DFT results

crystal, system, theory, remark, result
amorphous InZnO_x (In/Zn = 1/2), "O atom (bonded to 4 Zn; 3.54 Å from the defect) at an O vacancy holding one H (charge -1; as H on metal; the missing O was bonded to 2 In and 2 Zn; nearest metals Zn at 1.9 Å, Zn at 2.0 Å, In at 2.2 Å, In at 2.4 Å and Zn at 3.3 Å)", r²SCAN, "not checked against measurements; a learned potential made the glass; it may ionize in a larger cell; metals trap two of the electrons, and in HSE06 such forms are almost never as stable as charge +1; without the cell's charged background, about 0.2 eV higher per unit of positive charge; with the core hole its sign may differ", "O 1s BE shift (initial state only) vs. mean O BE of the defect-free film 0.17 eV; O 1s binding energy shift in the initial-state approximation, relative to the same atom without the defect -0.21 eV"
gaseous Zr(OiPr)3⁻, "singlet, anion of: triisopropoxozirconium", ωB97X-D3(BJ), -, center-to-ligand Zr-O separation 1.964 Å; smallest oxygen–zirconium–oxygen angle 120 °; maximum O-Zr-O angle 121 °
amorphous SiO2 with 4.1 OH per nm², "band of the rock of CH2 bonded to C and Si (mixed with the rock of CH2 bonded to two C; the lower in wavenumber of 2 such; one mode per cell) at the reacting site after the step O-H* + Si(nPr)(OMe)3 → O-Si(nPr)(OMe)2* + MeOH, 1.5 nm² cell", GGA-PBEsol, "not checked against measurements; one small patch, and a learned potential made the glass; the product may have lower forms; less sure, as it couples to atoms that were held; rough, from few k-points", "integrated IR absorption intensity per cell, summed over both in-plane polarisations 14 km/mol"
amorphous InGaO_x (In/Ga = 3/1), "O atom (bonded to 3 In and 1 Ga; 3.33 Å from the defect) at an O vacancy holding one H (charge +1; as H on metal; the missing O was bonded to 3 In and 1 Ga; nearest metals In at 2.0 Å, In at 2.2 Å, In at 2.3 Å, Ga at 2.9 Å and In at 3.7 Å)", HSE06 on r²SCAN geometries, "such values missed their lab check; a learned potential made the glass; the sign means little, as η is near 1", ¹⁷O quadrupole coupling constant (C_Q) 1.73 MHz